First-principles data

diffusion of the pair of substitutional S and a vacancy on Si sites along the coincidence interface of Si-terminated CoSi2(111) with β-Si3N4(0001), 4:1 surface unit cells, twist angle 0°, in-plane strain in Si$_3$N$_4$ of -1.2% and -1.2% by RPBE (remark: the same calculation in r2SCAN missed its lab check; an idealized interface; depends on the coverage, as the cell is narrow) → segregation energy from the same defect in bulk CoSi2 (negative if bound) -0.53 eV
diffusion of the Si vacancy along the coincidence interface of Si-terminated CoSi2(111) with N-terminated WC-type TaN(0001), matched at 7:12 surface cells, rotated by 10.9°, TaN strained by -2.2% and -2.2% by RPBE (remark: the same calculation in r2SCAN missed its lab check; an idealized interface; may depend on the cell's width; a lower structure may exist; the clean interface may be only metastable) → segregation energy from the same defect in bulk CoSi2 (negative if bound) -1.14 eV